Computed values

formula  space group  case  functional  remark  result
Bi2Hf4SbP  P-3m1  substitutional Ag impurity at the Sb site, on 1 of 4 sublattice sites  DFT-LDA  doubtful: it includes the strain energy of another functional's geometry  substitution energy 2.02 eV
HfGe2  P6222  (0001) surface, 16.3 Å film  DFT (r2SCAN)  -  surface energy 1.68 J/m²
SnPb5S2Te4  Pm  substitutional Bi impurity at the Pb site (site 3 of 5), on 1 of 10 sublattice sites  PET-MAD-S 1.6 (machine-learned potential)  -  substitution energy 1.01 eV
Ir6SrSiAs3  P-6m2  neutral Ir on the As site, cell size N_atoms = 33  DFT (r2SCAN)  -  mean outward shift of the defect site's first shell of neighbours 0.059 Å; largest shift of a host atom 0.093 Å
Y4AsTe3  I4/mmm  (100) surface, 9.0 Å film  DFT (PBEsol)  -  surface energy 0.49 J/m²
Al6Ni3PtCo2  -  (100) slab, ~12 Å slab cut parallel to the {102} planes of the tetragonal parent structure  hybrid DFT (HSE06)  -  magnetic moment 0.22 μB per atom
SnSb2Te4  R-3m  Co substituting for Sb, 1 in 8  r2SCAN+rVV10  -  lattice constant a 4.287 Å; lattice constant c 41.74 Å; mean distance from the doped site to its 6 nearest neighbours 2.678 Å; change in volume per atom -2.903 %
Sc2SbS (100)  Pnma  9.9 Å thick film  DFT (r2SCAN)  -  surface energy 1.32 J/m²
Cu2YLaO4  P-3m1  -  MACE-MPA-0 (machine-learned potential)  -  formation energy -2.47 eV per atom
SrCuBi  P63/mmc  (11-20) surface, 6.9 Å film  hybrid DFT (HSE06)  -  calculated band gap 0.49 eV
Mo6WTa2 (110)  C2/m  8.4 Å thick film  EAM (force field)  -  surface energy 2.52 J/m²
CoGdBC  Cc  -  hybrid DFT (HSE06)  -  largest spin moment on one atom 7.024 μB
VCo3  Pm-3m  Bi substituting for V, 1 in 8  BEEF-vdW  -  substitution energy 2.84 eV
Sc6GeTe5 (010)  C2/m  6.1 Å thick film  hybrid DFT (HSE06)  -  calculated band gap 0.00 eV
aluminum vanadate  Pnc2  neutral Al on the vanadium site, cell size N_atoms = 24  DD-RSH-CAM  -  calculated widest gap near the Fermi level 2.860 eV; calculated gap between filled and empty levels 2.860 eV; net spin moment of the cell 2 μB; largest spin moment on one atom 0.706 μB
ordered Ba0.75Ca0.25  Fm-3m  neutral Ca vacancy, Ba-rich limit, 32-atom supercell  DFT (PBEsol)  -  formation energy 1.07 eV
ZrSnO3  R-3  -  optB88-vdW  -  calculated widest gap near the Fermi level 2.070 eV; calculated gap between filled and empty levels 2.070 eV
Sr3InRhO6  R-3c  Ru substituting for Rh, 1 in 4  WC  -  net spin moment of the cell 1 μB; largest spin moment on one atom 0.691 μB
Mo2LaRbO8  P4/nnc  neutral Mo vacancy, 24-atom simulation cell, with respect to the elemental phases  DFT-LDA  doubtful: it includes the strain energy of another functional's geometry  formation energy 11.76 eV
Al5Cu  P-6m2  neutral Cu on the Al site (site 2 of 3), cell size N_atoms = 24  DFT (r2SCAN)  -  mean outward shift of the defect site's first shell of neighbours -0.026 Å; largest shift of a host atom 0.062 Å
VSr2N3 (001)  C2/c  6.1 Å thick film  DFT (PBEsol)  -  electron affinity 2.14 eV
AlAgSiTe2Se2  C2  -  r2SCAN+D3(BJ)  doubtful  electron effective mass 0.32 electron masses
Sn3Ge3Si8  P1  neutral Ge on the Si site (site 2 of 8), 42-atom simulation cell, with respect to the elemental phases  PET-MAD-S 1.6 (machine-learned potential)  -  formation energy -0.06 eV
In2Cs2As2S  -  (110) slab, ~12 Å thick, indexed on the ordered crystal's axes, outermost Cs replaced by Rb  DFT (PBEsol)  -  electron affinity 2.58 eV
TiHf2N3  P2_1/m  substitutional S impurity at the N site (next to 5 Hf and 1 Ti), on 1 of 12 sublattice sites  MS-PBEl  doubtful: it includes the strain energy of another functional's geometry  substitution energy 2.95 eV
Sn4Co (001)  I4_1/acd  5.8 Å thick film  DFT-LDA  doubtful  density of states within about 0.2 eV of the Fermi level 0.778 states/eV per atom
In5NP4  R3m  (11-20) surface, 4.0 Å film  DFT-LDA  -  electron affinity 4.03 eV
Al8CuAgW2  P312  neutral Al vacancy (next to 1 Ag, 8 Al, 1 Cu and 2 W), cell size N_atoms = 36  hybrid DFT (HSE06)  -  density of states within about 0.4 eV of the Fermi level 0.396 states/eV per atom
SnPd3 (100)  I4/mmm  4.1 Å thick film  SOGGA  -  work function 4.75 eV
W2Rh3Zn  P4/mmm  (110) surface, 7.8 Å film  hybrid DFT (HSE06)  -  work function 4.68 eV
W6PCl17  Imm2  neutral W vacancy (8-fold site), cell size N_atoms = 24  r2SCAN+D3(BJ)  -  net spin moment of the cell 0.000 μB
Ga2Ir4ScMg  P4/mmm  substitutional Sn impurity at the Ga site (site 2 of 2), doped with 12.5% tin  hybrid DFT (HSE06)  -  density of states within about 0.4 eV of the Fermi level 0.128 states/eV per atom